Computed values

An O atom (bonded to 3 In and 1 Zn; 1.90 Å from the defect) at interstitial H (charge -1; as a hydroxyl; nearest metals Zn at 2.5 Å, In at 2.5 Å, In at 2.6 Å, Zn at 2.6 Å and In at 3.6 Å) in a-InGaZnO₄ (low density, 5.24 g/cc) was studied in DFT-r2SCAN (remark: not checked against measurements; a learned potential made the glass; metals trap two of the electrons, and in HSE06 such forms are almost never as stable as charge +1; includes a lasting rearrangement of the glass; without the cell's charged background, about 0.2 eV higher per unit of positive charge; with the core hole its sign may differ), where its initial-state O 1s binding-energy shift (relative to its element's mean in the defect-free film) equals -0.04 eV and its initial-state O 1s binding-energy shift (relative to the same atom without the defect) equals 0.19 eV.